Computed values

calcium zinc sulfide CaZn3S4 (space group P3m1, trigonal) | GGA-PBEsol (remark: doubtful: the cell is unstable against strain in DFT) | elastic constant C11: 96.56 GPa | elastic constant C12: 46.93 GPa | elastic constant C13: 40.60 GPa | elastic constant C33: 129.6 GPa | elastic constant C44: -60.32 GPa
intermetallic PdNiPb (space group P4/nmm, tetragonal) | SevenNet-0 (machine-learned potential) | elastic constant C11: 134.8 GPa | elastic constant C12: 98.31 GPa | elastic constant C13: 105.1 GPa | elastic constant C33: 197.5 GPa | elastic constant C44: -16.22 GPa
Ni2ReSn (space group Fm-3m) | GGA-PBEsol (remark: doubtful: the cell is unstable against strain in DFT) | elastic constant C11: 198.3 GPa | elastic constant C12: 228.9 GPa | elastic constant C44: 86.25 GPa
TiGe (space group F-43m) | MACE-MPA-0 (machine-learned potential) (remark: doubtful: the cell is unstable against strain in DFT) | elastic constant C11: 46.45 GPa | elastic constant C12: 52.91 GPa | elastic constant C44: -12.19 GPa
K5LiSe3 (space group P-62m) | SevenNet-l3i5 (machine-learned potential) | elastic constant C11: 34.81 GPa | elastic constant C12: 26.55 GPa | elastic constant C13: 2.15 GPa | elastic constant C33: 41.97 GPa | elastic constant C44: -1.19 GPa
indium chloride InCl (space group I4/mmm, tetragonal) | r2SCAN+rVV10 (remark: doubtful: the cell is unstable against strain in DFT) | elastic constant C11: 19.46 GPa | elastic constant C12: 16.78 GPa | elastic constant C13: 6.34 GPa | elastic constant C33: 9.99 GPa | elastic constant C44: -7.86 GPa
iridium nickel silicide IrNiSi2 (space group P4mm, tetragonal) | PET-OMat-S (machine-learned potential) (remark: doubtful: the cell is unstable against strain in DFT) | elastic constant C11: 175.2 GPa | elastic constant C12: 232.5 GPa | elastic constant C13: 156.4 GPa | elastic constant C33: 377.1 GPa | elastic constant C44: 109.1 GPa
intermetallic Pt7Au (space group Fm-3m, cubic) | GFN1-xTB (tight binding) | elastic constant C11: 184.5 GPa | elastic constant C12: 189.3 GPa | elastic constant C44: -13.60 GPa